DFT results

Zn5Al3 (F222) | PET-OMat-S (machine-learned potential) | wavenumber of the lowest-lying optical phonon at the Brillouin zone centre (negative if imaginary) 71.57 cm^-1
CaYb intermetallic (Pmmn), uniaxially strained by -2.25% along [100] | PET-OMat-S (machine-learned potential) (remark: doubtful: it relaxed to a cell whose proportions differ from the given one's by over 8%) | average volume per atom 34.6 A^3/atom
ZrTiN2 (R-3m) | GGA-PBEsol | average volume per atom 10.6 A^3/atom
lithium zinc hydride (LiZnH2) (P4/mmm) | GGA-PBEsol | average volume per atom 9.0 A^3/atom
strontium hafnium zirconium oxide (Sr3HfZr2O9) (P4/mmm), uniaxially strained by +1% along [001] | GGA-PBEsol | CBM effective mass 0.49 m_0
yttrium scandium nitride (Y3Sc4N7) (C2/m), under biaxial strain of -2.4% in the (001) plane | GGA-PBE | average in-plane stress (tensile positive) -10.49 GPa
galena (lead sulfide), shear strain of +2.4% between the [001] and [110] directions | optB86b-vdW | wavenumber of the lowest-lying optical phonon at the Brillouin zone centre (negative if imaginary) 75.81 cm^-1
Ni3GeSi (Cmcm), shear strain of +4.5% between the [001] and [100] directions | LDA | computed band gap 0.00 eV
CuPt-type InGaP2 | GFN1-xTB (tight binding) | average volume per atom 24.1 A^3/atom
W2Mo5N7 (P-6m2), +2% biaxial strain in the (0001) plane | r²SCAN | computed band gap 0.00 eV
tantalum ditelluride (TaTe2), freestanding sheet | GGA-PBEsol | ⟨dNN⟩ 2.776 Å | thickness between the outermost atoms 3.683 Å | a-axis lattice constant 3.599 Å | average Te-site bond length (3 nearest neighbors) 2.776 Å
sodium gold bismuth sulfide (Na4AuBiS4) (C2/m), -3.6% strain along [010], no Poisson relaxation | PET-MAD-S 1.6 (machine-learned potential) | elastic strain energy 8.311 meV atom⁻¹ | uniaxial normal stress (compression negative) -3.091 GPa
In4Sb3Bi (Pmm2) | r²SCAN | computed band gap 0.00 eV
manganese nickel copper antimonide (Mn2NiCuSb2) (R3m), uniaxially strained by +1.6% along [0001] | GGA-PBE | density of states N(E) averaged over approximately EF ± 0.2 eV 0.340 states/eV per atom | spin polarization P close to the Fermi level 6.27 % | maximum local spin moment 3.998 Bohr magnetons
lead metaantimonate (PbSb2O6) (R-3m) | GGA-PBEsol (remark: doubtful) | directional harmonic mean hole mass ⟨1/mh*⟩⁻¹ 2.818 m_0
potassium copper manganese fluoride (K2CuMn3F12) (R-3m) | PBE+U | average volume per atom 16.6 A^3/atom